DFT results

amorphous In-Zn-O with In:Zn = 2:1, In atom (bonded to 5 O at 2.07 to 2.28 Å), undefected host, quenched structure no. 6
functional: LAK on r2SCAN geometries
remark: such values missed their lab check, which had only other elements; a learned potential made the glass
quadrupole coupling C_Q of ¹¹⁵In: -226 MHz

amorphous In-Ga-Zn oxide (In:Ga:Zn = 4:1:1), In atom (bonded to 4 O at 2.01 to 2.10 Å), defect-free, quenched sample 7
functional: r2SCAN with semicore states
remark: such values missed their lab check, which had only other elements; a learned potential made the glass
quadrupole coupling C_Q of ¹¹⁵In: 218 MHz